Computed values

At the r2SCAN shifted to the HSE06 gap level, tetragonal RhSnSbO<sub>6</sub> [#102] shows an index of refraction at 589 nm for light polarized perpendicular to the c-axis of 2.16 and a refractive index along the c axis at 589 nm of 2.37.

At the DFT (r2SCAN) level, low-temperature Mn<sub>4</sub>Al<sub>11</sub> shows a d ln μ/d ln V of the magnetic moment μ of 3.55 and a bulk modulus B of 92.5 GPa.

According to DFT (r2SCAN), orthorhombic NiPt<sub>3</sub>Sn [#62] has an occupation n_5p per Sn atom of 2.6 and an occupied Sn 5p band center relative to the Fermi level of -5.17 eV.

According to r2SCAN+U, Pb3V4O3F19 [Cc] has a V–O nearest-neighbor distance of 1.55 Å, a V–F nearest-neighbor distance of 1.79 Å and a Pb–F nearest-neighbor distance of 2.38 Å.

At the r2SCAN+U level, monoclinic DyCuTe2O6Cl [P2_1/c, #14] shows a Te–O nearest-neighbor distance of 1.87 Å, a Cu–O nearest-neighbor distance of 1.91 Å, a Dy–O nearest-neighbor distance of 2.31 Å and a Cu–Cl nearest-neighbor distance of 2.65 Å.

According to DFT (r2SCAN), cubic V<sub>3</sub>Ir<sub>4</sub>Al<sub>8</sub> [#221] has a g(E<sub>F</sub>) of 0.52 per eV per atom.

At the DFT (r2SCAN) level, orthorhombic La<sub>2</sub>RuC<sub>4</sub> [#72] shows a bulk modulus B of 129 GPa.

At the DFT (r2SCAN) level, tetragonal MgAg<sub>2</sub>Ga [#123] shows an ε<sub>1</sub> at 633 nm of -11 and an ε<sub>2</sub> at 633 nm of 16.

According to DFT (r2SCAN), trigonal Mg<sub>7</sub>Pd<sub>2</sub>Ag [#156] has a mean atomic volume of 20 Å³/atom.

According to DFT (r2SCAN), hexagonal LuIr<sub>3</sub>B<sub>2</sub> [#191] has a g(E<sub>F</sub>) of 0.28 per eV per atom.

At the r2SCAN+rVV10 level, AgHg2Br6 [C2/c] shows an Ag-projected spin moment magnitude from a calculation with spin-orbit coupling of 0.26 μ_B.

At the r2SCAN+rVV10 level, orthorhombic La<sub>5</sub>BiSe<sub>4</sub> [#71] shows a bulk modulus B of 70 GPa.